DFT results

Q: What does r2SCAN ΔSCF on r2SCAN+rVV10 geometries give for a surface Hf atom (bonded to 6 O and H; 1.7 Å below the adsorbate-free surface's top heavy atom) beside reacted Ta(NMe2)5 (turned into C10H31N5Ta (with H from the slab, on Hf and O)) on hydroxylated monoclinic HfO2(-111), with 2.3 terminal OH and 2.3 bridging OH per nm² (coverage 0.76 per nm²) (remark: its lab check passed, but had no case like this; other products may be lower; less sure, as electrons probably drifted into a level that the hole pulls down; less sure for a transition metal in a compound)?
A: The Hf 4f7/2 binding energy shift relative to the substrate peak is 0.17 eV and the Hf 4f7/2 core-level shift from the substrate line (final-state part only) is -0.05 eV.

Q: What does PBEsol ΔSCF on r2SCAN+rVV10 geometries give for a Hf atom (in a molecule with no bond to the surface; bonded to O and 11 C) of intact adsorbed Hf(MeCp)2Me(OMe) on silanol-terminated SiO<sub>2</sub> (α-cristobalite, (101) face) with 4.9 single ≡Si–OH sites per nm² (coverage 0.61 per nm²) (remark: not checked against measurements; less sure for a transition metal in a compound)?
A: The core-level Hf 4f7/2 binding-energy shift (relative to Hf bonded to O and 11 C in gaseous Hf(MeCp)2Me(OMe)) is 0.31 eV.